Computed values

r²SCAN gives La2NiCu (Amm2) (+6.75% shear strain between [100] and [001]) an average nearest-neighbor distance of 2.781 angstrom, a shortest Ni–X distance (X in the first shell) of 2.637 angstrom and a longest Ni–neighbour distance in the first coordination sphere of 3.422 angstrom.